Computed values

Q: What does r²SCAN on r²SCAN+rVV10 geometries give for a C atom (bonded to 3 H and C; C-C 1.52 Å; one of 2 alike) of intact adsorbed AlEt3 on pristine Ru(0001) (coverage 0.99 × 10¹⁴ cm⁻²) (remark: partly dissociated, with a bond stretched by over 18%)?
A: The C Bader charge (ground state) is -0.01 e, the Bader atomic charge q(C) in the core-hole final state, hole charge counted is -1.11 e, the extra electrons in the adsorbate's Bader volumes with the core hole relative to the ground state (overestimate of charge transfer) is 0.54 and the spread of the C 1s initial-state shifts across like atoms (highest minus lowest) is 0.34 eV.